Simulation summary

Task: estimate the r²SCAN+rVV10 result for CdSi₄P₄Cl₂ [P3̄m1, #164].
Answer: calculated least direct gap 1.68 eV

Task: estimate the DD-r²SCANH with spin-orbit coupling result for KNbWO₆ [P3, #143].
Answer: excess of the least direct gap over the band gap by DD-r2SCANH 0.04 eV

Task: estimate the r²SCAN+rVV10 result for CaLa3CI3 [P-31m].
Answer: density 5.61 g/cm³, cohesive energy 4.46 eV/atom and states at Fermi level 0.432 per eV per atom

Q: What does r2SCAN give for Ca₂CN [P1̄, #2]?
A: The density is 2.33 g/cm³, the energy above competing phases is 69 meV/atom and the cohesive energy is 4.79 eV/atom.